DFT results

Formula	Space group	System	Functional	Remark	Result
Cr₅MgSe₈	I-4m2	Cr-site vanadium (4-fold site), substitution level 1/10	DFT (LDA)	doubtful: the average over energy may be far from the value at the Fermi level itself, and can even change the other way	density of states within about 0.4 eV of the Fermi level 0.336 states/eV per atom; spin polarisation near the Fermi level 94.41 %
Pt4Pd3Sb	I4/mmm	-	PET-OMat-S (machine-learned potential)	-	volume 16.1 Å³/atom
Cd₂Ba₂As₃	C2/m	Cd-site Cu (Cu_Cd) (site 2 of 2), substitution level 1/12	N12	-	computed gap between filled and empty levels 0.000 eV
MgScPd4Sn2	R-3m	(11-20) surface, 9.1 Å film	DFT-HSE06	-	computed band gap 0.00 eV
CrTi₃CN₃	R3m	-	HSEsol	-	largest spin moment on one atom 2.430 μB
ScSiSe₃	R-3	2D sheet, 2-layer stack	HSE06+D3(BJ)	-	computed smallest direct gap 2.203 eV
Ta₂AgNaN₄	I-4	-	PET-OMAD-S (machine-learned potential)	-	shear modulus (Hill average) 34.09 GPa; Young's modulus (Hill average) 91.68 GPa; highest zone-centre vibration of the computed cell 932.8 cm⁻¹; energy of mixing from NaTaN2 and AgTaN2 in the I-42d structure 4.803 meV/atom; Poisson's ratio (Hill average) 0.345; longitudinal speed of sound in a polycrystal 4.316 km/s
Ga3PAs2	-	(010) film, about 10 Å thick ({10-10} on the underlying hexagonal axes), with Sb for the outermost As	TASK	-	electron affinity 3.31 eV
MgPt3O8	R-3m	sheet, 2 layers	HSE06+D3(BJ)	-	computed band gap 0.00 eV
Al₄GaIr(010) surface	I4₁/amd	film 10.5 angstroms in thickness	vdW-DF-cx	-	work function 4.36 eV
ReWS₄	Pmmn	-	DFT-HSE06	doubtful: it includes the strain energy of another functional's geometry	formation energy -0.59 eV/atom
Ga₃N₂P	R3	Ga-site In (In_Ga) (next to 3 N and 1 P), substitution level 1/24	DD-r2SCANH	-	computed widest gap near the Fermi level 1.273 eV; computed gap between filled and empty levels 1.273 eV